Relaxed structures from a DFT study of these cases:
- a 2-atom Nb cluster on TiN(111), with a full layer of F in the places of the next N
- a single Nb adatom on TiN(111), with a full layer of F in the places of the next N
- a 3-atom Nb cluster on TiN(111), with a full layer of F in the places of the next N

They can include metastable forms and reference structures, such as a clean host or a free molecule. Learned potentials proposed many of the starting structures, and made any amorphous part.

A slab (F12N36Nb3O12Ti48), relaxed in r2SCAN+rVV10 with the first 48 atoms held:
111
Lattice="10.3475 0 0 -5.1737 8.9612 0 0 0 27.9" pbc="T T F"
O 1.725 0 2
O 6.898 0 2
O -0.862 1.494 2
O 4.311 1.494 2
O 1.725 2.987 2
O 6.898 2.987 2
O -0.862 4.481 2
O 4.311 4.481 2
O -3.449 5.974 2
O 1.725 5.974 2
O -0.862 7.468 2
O 4.311 7.468 2
Ti 3.449 0 2.95
Ti 8.623 0 2.95
Ti 0.862 1.494 2.95
Ti 6.036 1.494 2.95
Ti -1.725 2.987 2.95
Ti 3.449 2.987 2.95
Ti 0.862 4.481 2.95
Ti 6.036 4.481 2.95
Ti -1.725 5.974 2.95
Ti 3.449 5.974 2.95
Ti -4.312 7.468 2.95
Ti 0.862 7.468 2.95
N 0 0 4.17
N 5.174 0 4.17
N 2.587 1.494 4.17
N 7.761 1.494 4.17
N 0 2.987 4.17
N 5.174 2.987 4.17
N -2.587 4.481 4.17
N 2.587 4.481 4.17
N 0 5.974 4.17
N 5.174 5.974 4.17
N -2.587 7.468 4.17
N 2.587 7.468 4.17
Ti 1.725 0 5.389
Ti 6.898 0 5.389
Ti -0.862 1.494 5.389
Ti 4.311 1.494 5.389
Ti 1.725 2.987 5.389
Ti 6.898 2.987 5.389
Ti -0.862 4.481 5.389
Ti 4.311 4.481 5.389
Ti -3.449 5.974 5.389
Ti 1.725 5.974 5.389
Ti -0.862 7.468 5.389
Ti 4.311 7.468 5.389
N 8.624 0.011 6.625
N 0.872 1.494 6.613
N 6.032 1.491 6.632
N -1.73 2.998 6.614
N 3.443 2.985 6.622
N 0.861 4.488 6.617
N 6.021 4.479 6.623
N -1.719 5.963 6.623
N 3.436 5.981 6.625
N -4.306 7.467 6.621
N 0.87 7.464 6.626
N -1.709 8.947 6.628
Ti 0.015 0.002 7.849
Ti 2.614 1.463 7.84
Ti -0.018 2.977 7.828
Ti 5.152 5.987 7.845
Ti 7.761 1.519 7.857
Ti 5.151 2.981 7.873
Ti 2.599 4.471 7.865
Ti 7.727 4.473 7.863
Ti -0.001 6 7.884
Ti -2.578 7.441 7.852
Ti 2.59 7.506 7.871
Ti 0.025 8.944 7.89
N 9.472 1.509 9.049
N 1.733 2.971 9.004
N -0.858 4.476 9.039
N 4.286 1.519 9.122
N 6.928 3.006 9.093
N 4.287 4.46 9.082
N 1.713 6.004 9.083
N 6.898 5.96 9.083
N -0.835 7.456 9.114
N 4.311 7.485 9.074
N 1.701 8.92 9.142
N -3.434 8.955 9.076
Ti 8.635 0.03 10.15
Ti 6.052 1.525 10.133
Ti 0.833 1.565 10.133
Ti 6.04 7.457 10.131
Ti -1.708 8.923 10.145
Ti -1.634 3.018 10.239
Ti 0.859 4.452 10.191
Ti 5.99 4.485 10.159
Ti -1.648 5.923 10.216
Ti 3.415 5.93 10.171
Ti 3.318 3.086 10.342
Ti 0.806 7.303 10.447
F 5.128 0.184 11.365
F 7.761 1.514 11.416
F 5.194 2.963 11.402
F 7.636 4.448 11.429
F 5.211 6.028 11.408
F -2.617 7.452 11.409
F 2.714 7.558 11.431
F -5.146 8.923 11.394
F 2.529 1.327 11.554
Nb 1.074 2.695 12.471
Nb 2.438 4.797 12.581
Nb -0.062 5.302 12.584
F 0.377 7.212 12.601
F -0.579 3.492 13.468
F 3.381 5.14 14.224

A slab (F12N36Nb3O12Ti48), relaxed in RPBE with the first 48 atoms held:
111
Lattice="10.3475 0 0 -5.1737 8.9612 0 0 0 27.9" pbc="T T F"
O 1.725 0 2
O 6.898 0 2
O -0.862 1.494 2
O 4.311 1.494 2
O 1.725 2.987 2
O 6.898 2.987 2
O -0.862 4.481 2
O 4.311 4.481 2
O -3.449 5.974 2
O 1.725 5.974 2
O -0.862 7.468 2
O 4.311 7.468 2
Ti 3.449 0 2.95
Ti 8.623 0 2.95
Ti 0.862 1.494 2.95
Ti 6.036 1.494 2.95
Ti -1.725 2.987 2.95
Ti 3.449 2.987 2.95
Ti 0.862 4.481 2.95
Ti 6.036 4.481 2.95
Ti -1.725 5.974 2.95
Ti 3.449 5.974 2.95
Ti -4.312 7.468 2.95
Ti 0.862 7.468 2.95
N 0 0 4.17
N 5.174 0 4.17
N 2.587 1.494 4.17
N 7.761 1.494 4.17
N 0 2.987 4.17
N 5.174 2.987 4.17
N -2.587 4.481 4.17
N 2.587 4.481 4.17
N 0 5.974 4.17
N 5.174 5.974 4.17
N -2.587 7.468 4.17
N 2.587 7.468 4.17
Ti 1.725 0 5.389
Ti 6.898 0 5.389
Ti -0.862 1.494 5.389
Ti 4.311 1.494 5.389
Ti 1.725 2.987 5.389
Ti 6.898 2.987 5.389
Ti -0.862 4.481 5.389
Ti 4.311 4.481 5.389
Ti -3.449 5.974 5.389
Ti 1.725 5.974 5.389
Ti -0.862 7.468 5.389
Ti 4.311 7.468 5.389
N 3.453 5.975 6.649
N 0.872 1.502 6.656
N 6.037 1.48 6.662
N -1.727 2.991 6.657
N 3.459 2.987 6.654
N 0.86 4.492 6.652
N 6.028 4.477 6.657
N -1.74 5.977 6.662
N 0.86 7.465 6.658
N 6.03 7.47 6.659
N -1.724 8.958 6.667
N 3.458 8.956 6.653
Ti 0.024 0.021 7.915
Ti 2.607 1.505 7.919
Ti 7.779 1.481 7.897
Ti -0.003 3.001 7.899
Ti 5.185 2.963 7.919
Ti 2.593 4.469 7.902
Ti 7.738 4.476 7.919
Ti -0.037 5.988 7.903
Ti 5.189 5.974 7.924
Ti -2.605 7.475 7.929
Ti 2.579 7.472 7.915
Ti -0.001 8.935 7.941
N -0.844 1.506 9.139
N 1.744 2.99 9.145
N 4.308 4.486 9.122
N 1.723 5.977 9.093
N 4.313 7.469 9.121
N 4.311 1.508 9.185
N 6.891 2.982 9.164
N -0.878 4.498 9.167
N 6.881 5.978 9.181
N -0.832 7.458 9.213
N -3.462 8.943 9.187
N 1.719 8.933 9.169
Ti 8.619 2.974 10.236
Ti 0.926 4.498 10.234
Ti 3.451 8.929 10.242
Ti 0.875 1.516 10.252
Ti 6.057 1.475 10.26
Ti 3.456 3.069 10.329
Ti 5.954 4.522 10.328
Ti -1.77 5.985 10.262
Ti 3.432 5.974 10.313
Ti -1.732 8.96 10.258
Ti 1.015 7.402 10.435
Ti 5.935 7.409 10.369
F 0.049 0.125 11.595
F 2.598 1.514 11.566
F 7.792 1.525 11.565
F 5.223 2.856 11.608
F -0.031 2.988 11.554
F 7.784 4.437 11.551
F -2.569 7.497 11.568
F -0.02 8.947 11.559
F -0.088 5.883 11.782
Nb 1.87 5.292 12.616
Nb 3.083 7.492 12.772
Nb 4.764 5.545 12.874
F 3.365 4.178 13.607
F 6.212 6.423 13.74
F 2.788 8.39 14.466

A slab (F12N36Nb3O12Ti48), relaxed in PBEsol with the first 48 atoms held:
111
Lattice="10.3475 0 0 -5.1737 8.9612 0 0 0 27.9" pbc="T T F"
O 1.725 0 2
O 6.898 0 2
O -0.862 1.494 2
O 4.311 1.494 2
O 1.725 2.987 2
O 6.898 2.987 2
O -0.862 4.481 2
O 4.311 4.481 2
O -3.449 5.974 2
O 1.725 5.974 2
O -0.862 7.468 2
O 4.311 7.468 2
Ti 3.449 0 2.95
Ti 8.623 0 2.95
Ti 0.862 1.494 2.95
Ti 6.036 1.494 2.95
Ti -1.725 2.987 2.95
Ti 3.449 2.987 2.95
Ti 0.862 4.481 2.95
Ti 6.036 4.481 2.95
Ti -1.725 5.974 2.95
Ti 3.449 5.974 2.95
Ti -4.312 7.468 2.95
Ti 0.862 7.468 2.95
N 0 0 4.17
N 5.174 0 4.17
N 2.587 1.494 4.17
N 7.761 1.494 4.17
N 0 2.987 4.17
N 5.174 2.987 4.17
N -2.587 4.481 4.17
N 2.587 4.481 4.17
N 0 5.974 4.17
N 5.174 5.974 4.17
N -2.587 7.468 4.17
N 2.587 7.468 4.17
Ti 1.725 0 5.389
Ti 6.898 0 5.389
Ti -0.862 1.494 5.389
Ti 4.311 1.494 5.389
Ti 1.725 2.987 5.389
Ti 6.898 2.987 5.389
Ti -0.862 4.481 5.389
Ti 4.311 4.481 5.389
Ti -3.449 5.974 5.389
Ti 1.725 5.974 5.389
Ti -0.862 7.468 5.389
Ti 4.311 7.468 5.389
N 0.872 1.501 6.609
N 6.037 1.48 6.616
N -1.728 2.992 6.611
N 3.459 2.985 6.608
N 0.859 4.492 6.605
N 6.027 4.477 6.61
N -1.739 5.978 6.615
N 3.454 5.975 6.602
N 0.86 7.465 6.612
N 6.031 7.47 6.614
N -1.724 8.957 6.62
N 3.458 8.957 6.607
Ti 0.021 0.017 7.839
Ti 2.604 1.501 7.846
Ti 7.776 1.481 7.826
Ti 0 3 7.823
Ti 5.182 2.968 7.844
Ti 2.591 4.467 7.822
Ti 7.737 4.479 7.841
Ti -0.033 5.987 7.829
Ti 5.191 5.975 7.85
Ti 2.581 7.475 7.838
Ti -2.602 7.473 7.855
Ti -0.001 8.939 7.863
N -0.844 1.506 9.031
N 1.746 2.986 9.038
N 4.308 4.486 9.016
N 1.72 5.977 8.983
N 4.314 7.472 9.018
N 4.311 1.509 9.074
N 6.889 2.981 9.055
N -0.88 4.498 9.054
N 6.881 5.979 9.074
N -0.828 7.457 9.105
N -3.464 8.941 9.079
N 1.719 8.932 9.063
Ti 3.443 0 10.12
Ti 0.872 1.515 10.112
Ti 6.055 1.471 10.123
Ti 8.619 2.978 10.094
Ti 0.918 4.491 10.09
Ti -1.771 5.983 10.126
Ti 3.431 5.972 10.143
Ti 3.45 8.938 10.11
Ti 3.459 3.059 10.182
Ti 5.963 4.517 10.183
Ti 5.944 7.417 10.225
Ti 1.008 7.409 10.283
F 0.046 0.115 11.399
F 2.594 1.507 11.373
F 7.787 1.536 11.371
F 5.213 2.866 11.413
F -0.036 2.979 11.36
F -2.558 4.44 11.363
F -2.558 7.497 11.376
F -0.023 8.955 11.369
F -0.053 5.869 11.558
Nb 1.882 5.291 12.394
Nb 3.067 7.477 12.527
Nb 4.754 5.555 12.611
F 3.379 4.22 13.351
F 6.199 6.496 13.358
F 2.789 8.361 14.199
